Calculations on the elementary step PF₂O* + * → PF₂* + O* on Rh(211) with harmonic transition-state theory on r²SCAN+rVV10//rev-vdW-DF2 (remark: the same calculation in rev-vdW-DF2 missed its lab check on barriers; the slab's lower magnetic state isn't used) yield a log10 k_fwd (s⁻¹) at 200 °C of 2.9, a log10 k_fwd (s⁻¹) at 300 °C of 4.6, a log10 k_fwd (s⁻¹) at 400 °C of 5.9 and a log10 of the reverse reaction rate per site in s⁻¹ at unit coverages and 300 °C of 8.5.